decomposition of surface-bound CH3OH to surface-bound CH2OH and H on Mo(110) with 2.7 coadsorbed CH2CHCH2 per nm², in-plane cell area 1.12 nm²; rev-vdW-DF2 (remark: this method missed its lab check on clean surfaces' barriers; any barrier to entering the layer is left out); apparent activation barrier, referenced to the gas-phase reactant: 0.17 eV